First-principles data

AMSET without the carriers' screening of phonons (r2SCAN's bands fitted to HSE06's, with spin-orbit coupling) run on Ga4GeSb2Te in No. 82, temperature: 900, bands: hse06, carriers: electrons, doping: 19 finished: polar optical phonon scattering rate of electrons in the pure crystal at 900 K = 20.9 per ps, thermoelectric power from AMSET for 10¹⁹ electrons/cm³ at 900 K = -333 uV/K, ratio of the maximum n-type power factor along the best axis to the worst-axis power factor at the same carrier concentration (AMSET, 900 K) = 1.3